When a Ga atom (bonded to 5 O; 3.64 Å from the defect) at an O vacancy holding one H (charge +1; as H on metal; the missing O was bonded to 1 In and 2 Ga; nearest metals Ga at 1.9 Å, In at 2.1 Å, Ga at 2.4 Å, Zn at 2.8 Å and In at 3.6 Å) in amorphous multicomponent oxide with In, Ga and Zn cations in a mole ratio of 1:2:1 is calculated with HSE06 on r²SCAN geometries (remark: such values missed their lab check; a learned potential made the glass), the gallium-71 quadrupolar coupling C_Q is -11.3 MHz.

We ran ωB97X-D3(BJ) on gaseous Ti(N(CH3)2)2(C2H5)Cl and found that its permanent electric dipole moment (μ) is 3.54 D.

When the gas-phase protolysis In(CH3)2(NH2) + NH3 → In(CH3)(NH2)2 + CH4 is calculated with ωB97X-D3(BJ), the reaction entropy change ΔS at 298 K and a pressure of 1 bar is -8.8 J/(mol K) and the ΔZPVE from reactants to products is -0.5 kJ mol⁻¹.

When an O atom (bonded to 3 In and 1 Ga; 3.29 Å from the defect) at interstitial H (charge -1; as H on metal; nearest metals Ga at 1.7 Å, Ga at 2.0 Å, In at 3.1 Å, In at 3.1 Å and In at 3.3 Å) in amorphous indium gallium oxide with an atomic In:Ga ratio of 1:1 is calculated with HSE06 on r²SCAN geometries (remark: such values missed their lab check; a learned potential made the glass; usually not the lowest form at this charge), the ¹⁷O quadrupole coupling constant (C_Q) is 1.75 MHz.